DFT results

Q: What does r2SCAN give for fluorine incorporated in place of oxygen in an amorphous oxide of In, Ga and Zn in the atomic ratio 5:1:6 (O site, original bond lengths 1.90 Å (Ga), 1.97 Å (Zn), 2.11 Å (In), 2.12 Å (Zn)) (remark: a learned potential made the glass; not checked against measurements; one site in one model)?
A: The reaction energy of filling the O vacancy (negative if favourable) (from ½F2, charge 0 when empty and +1 when filled, Fermi level at the conduction band minimum) is -5.03 eV and the reaction energy of filling the O vacancy (negative if favourable) (from ½F2, charge +2 when empty and +1 when filled, Fermi level at the conduction band minimum) is -4.17 eV.

Q: What does HSE06 give for N on O's site in amorphous Ga-Zn oxide (Ga:Zn = 2:1) (at an O site originally bonded to Ga at 1.85 Å, Ga at 2.03 Å, Zn at 2.12 Å, Zn at 2.15 Å) (remark: a learned potential made the glass; not checked against measurements, and a related check on crystals missed; one site in one model)?
A: The reaction energy of filling the O vacancy (negative if favourable) (from ½N2, charge 0 when empty and -1 when filled, Fermi level at the conduction band minimum) is -0.48 eV and the reaction energy of filling the O vacancy (negative if favourable) (from ½N2, charge +2 when empty and -1 when filled, Fermi level at the conduction band minimum) is -1.17 eV.

Task: estimate the HSE06 (relaxed in HSE06) result for the F dopant at the O site of amorphous In-Ga-O with cation ratio In:Ga = 1:1 (at an O position whose bonds measured 1.84 and 1.86 Å to Ga and 2.08 Å to In before the defect was introduced) (remark: a learned potential made the glass; not checked against measurements; one site in one model).
Answer: reaction energy of filling the O vacancy (negative if favourable) (from ½F2, charge 0 when empty and +1 when filled, Fermi level at the conduction band minimum) -4.39 eV and reaction energy of filling the O vacancy (negative if favourable) (from ½F2, charge +2 when empty and +1 when filled, Fermi level at the conduction band minimum) -3.68 eV

Q: What does HISS give for Cl occupying the oxygen site in a-In2O3 (at the oxygen site with four indium nearest neighbours at 2.10, 2.18, 2.21 and 2.22 Å prior to defect formation) (remark: a learned potential made the glass; not checked against measurements; one site in one model)?
A: The reaction energy of filling the O vacancy (negative if favourable) (from ½Cl2, charge +2 when empty and +1 when filled, Fermi level at the conduction band minimum) is -1.29 eV.

Q: What does r2SCAN give for the Cl dopant at the O site of amorphous In-Zn-O with cation ratio In:Zn = 1:2 (O site, d(O–Zn) = 2.02, 2.04 Å and d(O–In) = 2.09, 2.16 Å in the pristine structure) (remark: a learned potential made the glass; not checked against measurements; one site in one model)?
A: The reaction energy of filling the O vacancy (negative if favourable) (from ½Cl2, charge 0 when empty and +1 when filled, Fermi level at the conduction band minimum) is -2.16 eV and the reaction energy of filling the O vacancy (negative if favourable) (from ½Cl2, charge +2 when empty and +1 when filled, Fermi level at the conduction band minimum) is -1.35 eV.

Q: What does r2SCAN give for the N dopant at the O site of amorphous Ga-Zn-O with cation ratio Ga:Zn = 5:1 (at the position of a host O atom formerly bound to Ga (1.84 Å), Ga (1.92 Å) and Ga (1.96 Å)) (remark: a learned potential made the glass; not checked against measurements, and a related check on crystals missed; one site in one model)?
A: The reaction energy of filling the O vacancy (negative if favourable) (from ½N2, charge 0 when empty and -1 when filled, Fermi level at the conduction band minimum) is -0.93 eV and the reaction energy of filling the O vacancy (negative if favourable) (from ½N2, charge +2 when empty and -1 when filled, Fermi level at the conduction band minimum) is -0.73 eV.

Task: estimate the HISS result for N on O's site in amorphous InGaZnO4 (at an O site originally bonded to Zn at 1.97 Å, Ga at 2.01 Å, In at 2.11 Å, In at 2.54 Å) (remark: a learned potential made the glass; not checked against measurements, and a related check on crystals missed; one site in one model).
Answer: reaction energy of filling the O vacancy (negative if favourable) (from ½N2, charge 0 when empty and -1 when filled, Fermi level at the conduction band minimum) 0.10 eV and reaction energy of filling the O vacancy (negative if favourable) (from ½N2, charge +2 when empty and -1 when filled, Fermi level at the conduction band minimum) -0.93 eV

Q: What does HSE06 (relaxed in HSE06) give for the F dopant at the O site of amorphous In-Zn-O with cation ratio In:Zn = 5:1 (mean of the values at the individual sites) (remark: a learned potential made the glass; not checked against measurements; the sites that gave a value needn't be typical)?
A: The reaction energy of filling the O vacancy (negative if favourable) (from ½F2, charge +2 when empty and +1 when filled, Fermi level at the conduction band minimum) is -3.91 eV and the reaction energy of filling the O vacancy (negative if favourable) (from ½F2, charge 0 when empty and +1 when filled, Fermi level at the conduction band minimum) is -4.99 eV.

Q: What does HISS give for chlorine incorporated in place of oxygen in an amorphous oxide of In, Ga and Zn in the atomic ratio 3:2:1 (nearest neighbors of the original O atom: Ga (1.89 Å), Zn (1.94 Å), In (2.18 Å), In (2.49 Å)) (remark: a learned potential made the glass; not checked against measurements; one site in one model)?
A: The reaction energy of filling the O vacancy (negative if favourable) (from ½Cl2, charge 0 when empty and +1 when filled, Fermi level at the conduction band minimum) is -2.04 eV and the reaction energy of filling the O vacancy (negative if favourable) (from ½Cl2, charge +2 when empty and +1 when filled, Fermi level at the conduction band minimum) is -2.74 eV.

Q: What does HSE06 give for fluorine incorporated in place of oxygen in an amorphous oxide of In, Ga and Zn in the atomic ratio 1:4:1 (mean over 4 sites with 3 Ga around the replaced O) (remark: a learned potential made the glass; not checked against measurements)?
A: The reaction energy of filling the O vacancy (negative if favourable) (from ½F2, charge 0 when empty and +1 when filled, Fermi level at the conduction band minimum) is -4.04 eV and the reaction energy of filling the O vacancy (negative if favourable) (from ½F2, charge +2 when empty and +1 when filled, Fermi level at the conduction band minimum) is -5.10 eV.

Q: What does r2SCAN give for the F dopant at the O site of amorphous In-Zn-O with cation ratio In:Zn = 1:1 (on a fourfold-coordinated O site with Zn (1.92, 1.96, 2.04 Å) and In (2.21 Å) neighbors in the pristine host) (remark: a learned potential made the glass; not checked against measurements; one site in one model; includes a lasting rearrangement of the glass)?
A: The reaction energy of filling the O vacancy (negative if favourable) (from ½F2, charge 0 when empty and +1 when filled, Fermi level at the conduction band minimum) is -5.18 eV and the reaction energy of filling the O vacancy (negative if favourable) (from ½F2, charge +2 when empty and +1 when filled, Fermi level at the conduction band minimum) is -4.07 eV.

Task: estimate the HSE06 result for Cl on O's site in amorphous In-Ga-Zn oxide (In:Ga:Zn = 1:3:2) (at an O site originally bonded to Ga at 1.85 Å, In at 2.06 Å, In at 2.12 Å, Zn at 2.47 Å) (remark: a learned potential made the glass; not checked against measurements; one site in one model).
Answer: reaction energy of filling the O vacancy (negative if favourable) (from ½Cl2, charge 0 when empty and +1 when filled, Fermi level at the conduction band minimum) -0.64 eV and reaction energy of filling the O vacancy (negative if favourable) (from ½Cl2, charge +2 when empty and +1 when filled, Fermi level at the conduction band minimum) -1.82 eV

Q: What does HSE06 give for the Cl dopant at the O site of amorphous Ga-Zn-O with cation ratio Ga:Zn = 1:1 (at an O position whose bonds measured 1.83 and 1.88 Å to Ga and 1.99 Å to Zn before the defect was introduced) (remark: a learned potential made the glass; not checked against measurements; one site in one model; includes a lasting rearrangement of the glass)?
A: The reaction energy of filling the O vacancy (negative if favourable) (from ½Cl2, charge 0 when empty and +1 when filled, Fermi level at the conduction band minimum) is -1.54 eV and the reaction energy of filling the O vacancy (negative if favourable) (from ½Cl2, charge +2 when empty and +1 when filled, Fermi level at the conduction band minimum) is -2.95 eV.

Task: estimate the HSE06 (relaxed in HSE06) result for the Cl dopant at the O site of amorphous Ga-Zn-O with cation ratio Ga:Zn = 1:5 (at the oxygen site with four zinc nearest neighbours at 1.96, 2.00, 2.02 and 2.03 Å prior to defect formation) (remark: a learned potential made the glass; not checked against measurements; one site in one model).
Answer: reaction energy of filling the O vacancy (negative if favourable) (from ½Cl2, charge 0 when empty and +1 when filled, Fermi level at the conduction band minimum) -2.03 eV and reaction energy of filling the O vacancy (negative if favourable) (from ½Cl2, charge +2 when empty and +1 when filled, Fermi level at the conduction band minimum) -3.28 eV

Task: estimate the HSE06 result for the N dopant at the O site of amorphous In-Zn-O with cation ratio In:Zn = 1:3 (on O site, pre-defect bond distances 2.02 Å to Zn and 2.11/2.11/2.45 Å to In) (remark: a learned potential made the glass; not checked against measurements, and a related check on crystals missed; one site in one model).
Answer: reaction energy of filling the O vacancy (negative if favourable) (from ½N2, charge 0 when empty and -1 when filled, Fermi level at the conduction band minimum) 0.89 eV and reaction energy of filling the O vacancy (negative if favourable) (from ½N2, charge +2 when empty and -1 when filled, Fermi level at the conduction band minimum) 1.81 eV

Task: estimate the HSE06 result for N occupying the oxygen site in a-Ga2O3 (at the position of a host O atom formerly bound to Ga (1.90 Å), Ga (1.90 Å) and Ga (1.98 Å)) (remark: a learned potential made the glass; not checked against measurements, and a related check on crystals missed; one site in one model).
Answer: reaction energy of filling the O vacancy (negative if favourable) (from ½N2, charge 0 when empty and -1 when filled, Fermi level at the conduction band minimum) -1.21 eV and reaction energy of filling the O vacancy (negative if favourable) (from ½N2, charge +2 when empty and -1 when filled, Fermi level at the conduction band minimum) -2.45 eV

Task: estimate the HISS result for fluorine incorporated in place of oxygen in an amorphous oxide of In, Ga and Zn in the atomic ratio 1:2:1 (first shell of the O site before the defect is introduced: Ga at 1.84 Å, Zn at 1.92 Å, In at 2.10 Å) (remark: a learned potential made the glass; not checked against measurements; one site in one model).
Answer: reaction energy of filling the O vacancy (negative if favourable) (from ½F2, charge 0 when empty and +1 when filled, Fermi level at the conduction band minimum) -4.52 eV and reaction energy of filling the O vacancy (negative if favourable) (from ½F2, charge +2 when empty and +1 when filled, Fermi level at the conduction band minimum) -5.06 eV

Task: estimate the r2SCAN result for N on O's site in amorphous In-Ga-Zn oxide (In:Ga:Zn = 10:1:1) (at an O site originally bonded to In at 2.09 Å, In at 2.15 Å, In at 2.26 Å, In at 2.42 Å) (remark: a learned potential made the glass; not checked against measurements, and a related check on crystals missed; one site in one model).
Answer: reaction energy of filling the O vacancy (negative if favourable) (from ½N2, charge 0 when empty and -1 when filled, Fermi level at the conduction band minimum) 0.93 eV and reaction energy of filling the O vacancy (negative if favourable) (from ½N2, charge +2 when empty and -1 when filled, Fermi level at the conduction band minimum) 1.53 eV

Q: What does HSE06 give for Cl on O's site in amorphous In-Ga oxide (In:Ga = 2:1) (at an O site originally bonded to Ga at 1.86 Å, Ga at 1.94 Å, In at 2.26 Å) (remark: a learned potential made the glass; not checked against measurements; one site in one model)?
A: The reaction energy of filling the O vacancy (negative if favourable) (from ½Cl2, charge 0 when empty and +1 when filled, Fermi level at the conduction band minimum) is -2.61 eV and the reaction energy of filling the O vacancy (negative if favourable) (from ½Cl2, charge +2 when empty and +1 when filled, Fermi level at the conduction band minimum) is -0.99 eV.

Q: What does DD-PBE0 give for chlorine incorporated in place of oxygen in an amorphous oxide of In, Ga and Zn in the atomic ratio 1:1:4 (at an O position whose bonds measured 1.85 and 1.85 Å to Ga and 1.92 Å to Zn before the defect was introduced) (remark: a learned potential made the glass; not checked against measurements; one site in one model)?
A: The reaction energy of filling the O vacancy (negative if favourable) (from ½Cl2, charge 0 when empty and +1 when filled, Fermi level at the conduction band minimum) is -1.37 eV and the reaction energy of filling the O vacancy (negative if favourable) (from ½Cl2, charge +2 when empty and +1 when filled, Fermi level at the conduction band minimum) is -2.42 eV.

Q: What does HSE06 (relaxed in HSE06) give for nitrogen incorporated in place of oxygen in an amorphous oxide of In, Ga and Zn in the atomic ratio 2:1:3 (O site, d(O–Zn) = 1.94, 1.97 Å and d(O–In) = 2.12, 2.27 Å in the pristine structure) (remark: a learned potential made the glass; not checked against measurements, and a related check on crystals missed; one site in one model)?
A: The reaction energy of filling the O vacancy (negative if favourable) (from ½N2, charge 0 when empty and -1 when filled, Fermi level at the conduction band minimum) is 0.76 eV and the reaction energy of filling the O vacancy (negative if favourable) (from ½N2, charge +2 when empty and -1 when filled, Fermi level at the conduction band minimum) is 0.95 eV.

Task: estimate the DD-PBE0 result for N on O's site in amorphous In-Ga oxide (In:Ga = 3:1) (at an O site originally bonded to Ga at 2.01 Å, In at 2.07 Å, In at 2.08 Å, In at 2.28 Å) (remark: a learned potential made the glass; not checked against measurements, and a related check on crystals missed; one site in one model).
Answer: reaction energy of filling the O vacancy (negative if favourable) (from ½N2, charge 0 when empty and -1 when filled, Fermi level at the conduction band minimum) 0.60 eV and reaction energy of filling the O vacancy (negative if favourable) (from ½N2, charge +2 when empty and -1 when filled, Fermi level at the conduction band minimum) 0.57 eV

Task: estimate the DD-PBE0 result for chlorine incorporated in place of oxygen in an amorphous oxide of In, Ga and Zn in the atomic ratio 3:1:1 (at an O position whose bonds measured 1.85 and 1.95 Å to Ga and 2.16 Å to In before the defect was introduced) (remark: a learned potential made the glass; not checked against measurements; one site in one model).
Answer: reaction energy of filling the O vacancy (negative if favourable) (from ½Cl2, charge 0 when empty and +1 when filled, Fermi level at the conduction band minimum) -2.54 eV and reaction energy of filling the O vacancy (negative if favourable) (from ½Cl2, charge +2 when empty and +1 when filled, Fermi level at the conduction band minimum) -0.79 eV